First-principles data

We ran r2SCAN on CsY(NH2)4 (C2/c) and found that its m*_DOS (electrons) is 0.48 mₑ, its 300 K effective density of conduction-band states N_C is 8.4e+18 cm^-3, its gap to the next-higher conduction band is 1.28 eV, its hole eff. mass is 4.1 mₑ, its hole density-of-states effective mass is 5.9 mₑ and its effective DOS N_v (T = 300 K) is 3.6e+20 cm^-3.